DFT results

Q: What does ωB97M-V//PBE0-D3(BJ) give for the gas-phase reaction WCl3(NH2)3 → WCl3(NH2)2 + NH2 (remark: not checked against measurements)?
A: The bond dissociation enthalpy at 298 K is 195.6 kJ mol⁻¹, the Gibbs free energy of reaction at 298 K and 1 bar is 143 kJ mol⁻¹, the Gibbs free energy of reaction at 500 K and 1 bar is 108 kJ mol⁻¹ and the Gibbs free energy of reaction at 700 K and 1 bar is 73 kJ mol⁻¹.

Q: What does r2SCAN+rVV10 give for tetragonal (P42/nmc) HfO<sub>2</sub> co-doped with Y on 3.12% and Gd on 3.12% of the cation sites, with compensating vacancies on 1.56% of the O sites (no applied stress, one SQS realization with cell contents Hf<sub>30</sub>YGdO<sub>63</sub>) (remark: this method missed its lab check; functionals disagree widely)?
A: The average clamped static dielectric constant is 63.1, the smallest eigenvalue of the static ε<sub>r</sub> tensor at zero strain change is 20.2, the intermediate principal static dielectric constant at constant strain is 74.3 and the maximum principal value of the clamped static dielectric tensor (constant strain) is 94.9.